DFT results

Na₃NbOF₆ (P2₁2₁2₁, No. 19)
functional: DFT-r2SCAN
nearest-neighbour Nb–O distance: 1.75 angstrom
nearest-neighbour Nb–F distance: 2.02 angstrom
nearest-neighbour Na–F distance: 2.23 angstrom

Li₄CoAlO₆ (C2, No. 5)
functional: r2SCAN+U
number of electrons in occupied 3d states per Co atom: 6.7
VBM-referenced center of mass of the occupied Co 3d partial DOS: -4.57 eV
number of electrons in occupied 3p states per Al atom: 0.6
VBM-referenced center of mass of the occupied Al 3p partial DOS: -3.61 eV
number of electrons in occupied 2p states per O atom: 5.1
VBM-referenced center of mass of the occupied O 2p partial DOS: -2.20 eV

Cr₂RhN (P6̄m2, No. 187)
functional: DFT-r2SCAN
Cr-3d N(E_F) per eV per Cr atom: 0.70
Rh-4d N(E_F) per eV per Rh atom: 0.74
N-2p N(E_F) per eV per N atom: 0.26

CoMnO₃ (C2/m, No. 12)
functional: r2SCAN+U
net magnetization: 0.00 Bohr magnetons per atom
measured: CoMnO3 (ilmenite, R-3): saturation moment per atom = 0.144 μB (extrapolated to 0 K and infinite field)

ZrCo4Al8 (I4/mmm)
functional: DFT-r2SCAN
volume: 13.5 Å3/atom

Pb₂VO₂F₅ (P1̄, No. 2)
functional: r2SCAN shifted to the HSE06 gap
long-wavelength refractive index: 1.95
high-frequency dielectric constant: 3.79
n(589 nm): 2.00
Δn(λ → ∞): 0.225
birefringence at a wavelength of 589 nm: 0.259
Abbe number (ν_d): 23

Y₃ScRh₄ (P4/mmm, No. 123)
functional: DFT-r2SCAN
volume: 19.1 Å3/atom

Ag₅ZnIn (P4/mmm, No. 123)
functional: DFT-r2SCAN
nearest-neighbour Ag–Zn distance: 2.62 angstrom
NN Ag–Ag separation: 2.94 angstrom
nearest-neighbour Ag–In distance: 2.94 angstrom

WCrNi14 (P4/mmm)
functional: DFT-r2SCAN
V_zz(W): -1.32 ×10²¹ V/m²
η of the EFG at W: 0.00
V_zz(Cr): 0.04 ×10²¹ V/m²
η of the EFG at Cr: 0.00
magnitude of e²qQ/h at the Cr site: 0.151 MHz
highest nuclear quadrupole resonance frequency of chromium: 0.076 MHz

Hf₄ZrMnSb₂ (I4/mcm, No. 140)
functional: DFT-r2SCAN
electronic density of states at the Fermi level N(E_F): 0.70 per eV per atom

C₃₀H₃₈O₆ (P1̄, No. 2)
functional: DFT-HSE06
calculated direct band gap: 2.82 eV
calculated SOC-corrected band gap: 2.65 eV

Sc6FeGe2 (P-62m)
functional: DFT-r2SCAN
number of electrons in occupied 4p states per Ge atom: 3.5
DOS-weighted average of E − E_F over occupied Ge 4p states: -2.30 eV